Task: estimate the r2SCAN result for tetragonal Ti4WIr3 (P4/mmm).
Answer: CIE 1976 lightness 78, colour parameter a* -1, CIELAB b* 3 and C*ab 3

Task: estimate the r2SCAN result for orthorhombic Zr3Pd3In2Al (Amm2).
Answer: CIE 1976 lightness 80, colour parameter a* -1, CIELAB b* 5 and C*ab 6

Task: estimate the r2SCAN result for tetragonal YSc3Zn4 (P4/mmm).
Answer: CIE 1976 lightness 75, colour parameter a* 2, CIELAB b* 2 and C*ab 3

Task: estimate the r2SCAN result for orthorhombic Y2NiRh (Amm2).
Answer: CIE 1976 lightness 81, colour parameter a* 0.00, CIELAB b* 3 and C*ab 3

Q: What does r2SCAN give for tetragonal Pt12CuSn3 (P4/mmm)?
A: The CIE 1976 lightness is 83, the colour parameter a* is -1, the CIELAB b* is 1 and the C*ab is 1.

Task: estimate the r2SCAN result for cubic Hf2Ir (Fd-3m).
Answer: CIE 1976 lightness 75, colour parameter a* 5, CIELAB b* 0.00 and C*ab 5

Q: What does r2SCAN give for hexagonal Sc2In (P63/mmc)?
A: The CIE 1976 lightness is 74, the colour parameter a* is 2, the CIELAB b* is 4 and the C*ab is 5.

Q: What does r2SCAN give for YCoSn3 (I4mm)?
A: The CIE 1976 lightness is 79, the colour parameter a* is 0.00, the CIELAB b* is 4 and the C*ab is 4.

Q: What does r2SCAN give for tetragonal Hf2TaIr (P4/mmm)?
A: The CIE 1976 lightness is 78, the colour parameter a* is 2, the CIELAB b* is 9 and the C*ab is 10.

Task: estimate the r2SCAN result for tetragonal AgAsSe2 (P4mm).
Answer: CIE 1976 lightness 81, colour parameter a* 0.00, CIELAB b* 6 and C*ab 6

Q: What does r2SCAN give for TiAl (Pmma)?
A: The CIE 1976 lightness is 77, the colour parameter a* is 0.00, the CIELAB b* is 1 and the C*ab is 1.

Q: What does r2SCAN give for Ca2PtGaO6 (P21/c)?
A: The CIE 1976 lightness is 46, the colour parameter a* is -1, the CIELAB b* is -10 and the C*ab is 10.